Computed values

Task: estimate the DFT-r2SCAN result for LaPd12 (space group I4/mmm).
Answer: shear modulus 42 GPa and Young's modulus of elasticity 115 GPa

Q: What does DFT-r2SCAN give for Y3AgN (space group Pm-3m)?
A: The shear modulus is 47 GPa and the Young's modulus of elasticity is 120 GPa.

Q: What does DFT-r2SCAN give for Ba5Nb5O17 (space group Immm)?
A: The shear modulus is 60 GPa and the Young's modulus of elasticity is 151 GPa.

Task: estimate the r²SCAN+rVV10 result for Ti3NiZn2 (space group P-3m1).
Answer: shear modulus 46 GPa and Young's modulus of elasticity 124 GPa

Task: estimate the DFT-r2SCAN result for A15 Zr3Au.
Answer: shear modulus 56 GPa and Young's modulus of elasticity 146 GPa

Q: What does r²SCAN+U give for wolframite NiWO4?
A: The shear modulus is 75 GPa and the Young's modulus of elasticity is 196 GPa.

Task: estimate the DFT-r2SCAN result for MnBe3 (space group P4/mmm).
Answer: shear modulus 120 GPa and Young's modulus of elasticity 272 GPa

Q: What does DFT-r2SCAN give for NaNi5Ge3 (space group Cmcm)?
A: The shear modulus is 43 GPa and the Young's modulus of elasticity is 115 GPa.

Task: estimate the DFT-r2SCAN result for Ba3Ta2O7 (space group I4/mmm).
Answer: shear modulus 71 GPa and Young's modulus of elasticity 183 GPa

Task: estimate the DFT-r2SCAN result for Hf5CN4 (space group R-3m).
Answer: shear modulus 177 GPa and Young's modulus of elasticity 437 GPa

Task: estimate the DFT-r2SCAN result for Pt6Cu5As (space group Immm).
Answer: shear modulus 60 GPa and Young's modulus of elasticity 165 GPa

Q: What does DFT-r2SCAN give for Mn5Fe (space group Cmmm)?
A: The shear modulus is 57 GPa and the Young's modulus of elasticity is 139 GPa.

Task: estimate the DFT-r2SCAN result for Cu3NbO4 (space group Pnma).
Answer: shear modulus 17 GPa and Young's modulus of elasticity 45 GPa

Q: What does DFT-r2SCAN give for Heusler LiNi2Ge?
A: The shear modulus is 46 GPa and the Young's modulus of elasticity is 124 GPa.

Task: estimate the DFT-r2SCAN result for C49 HfSi2 (space group Cmcm).
Answer: shear modulus 102 GPa and Young's modulus of elasticity 244 GPa

Task: estimate the DFT-r2SCAN result for Th3Pd5-type Er3Si5.
Answer: shear modulus 70 GPa and Young's modulus of elasticity 165 GPa